Computed values

TPSS gives Sr3BaCl4Br4 (I4mm) (remark: doubtful: it includes the strain energy of another functional's geometry) a mixing enthalpy with respect to P4/nmm SrClBr and P4/nmm BaClBr of 4.317 meV/atom.
HSE06 predicts that Ba3SrCl4Br4 (I4mm) (remark: doubtful: it includes the strain energy of another functional's geometry) has a mixing enthalpy with respect to P4/nmm SrClBr and P4/nmm BaClBr of 4.212 meV/atom.